First-principles data

AlGa3InN5 (space group Imm2), neutral vacant Al site, pure-element reservoirs, 50-atom supercell | HSE (remark: doubtful: it includes the strain energy of another functional's geometry) | defect formation energy: 9.58 eV
HfNSc (space group P3m1), neutral vacant Sc site, pure-element reservoirs, 27-atom supercell | r2SCAN+SOC | defect formation energy: 3.37 eV